DFT results

Ca5Bi3 (space group P63/mcm), Ge substituting for Bi, 1 in 12; r²SCAN+SOC (remark: doubtful: it includes the strain energy of another functional's geometry); energy of substitution: 0.7 eV
Mn4Al13Si4 (space group I-4m2), Fe substituting for Mn, 1 in 8; HSE06 (remark: doubtful); energy of substitution: -0.3 eV
WMoRu3Co3 (space group P-6m2), Rh substituting for Ru, 1 in 9; SevenNet-l3i5 (machine-learned potential); energy of substitution: -0.2 eV
PdGeS3 (space group C2/m), Bi substituting for Ge, 1 in 6; HSE06 (remark: doubtful: it includes the strain energy of another functional's geometry); energy of substitution: 2.0 eV
Cu2TlAlSe4 (space group I-4), Zn substituting for Al, 1 in 4; HSE06 (remark: doubtful: it includes the strain energy of another functional's geometry); energy of substitution: 1.4 eV
K2ScTlI6 (space group R3), Te substituting for I (site 2 of 2), 1 in 24; PET-OMat-S (machine-learned potential); energy of substitution: 1.9 eV
MgAuCuO4 (space group Imma), Li substituting for Mg, 1 in 4; PBEsol (remark: doubtful: it relaxed to a cell whose proportions differ from the given one's by over 8%); energy of substitution: 2.4 eV
SiTi$_{5}$ (space group Cmmm, #65), substitutional manganese on the titanium site (MnTi) (site 1 of 3), 1 in 30; MS-PBEl (remark: doubtful: it includes the strain energy of another functional's geometry); energy of substitution: 0.4 eV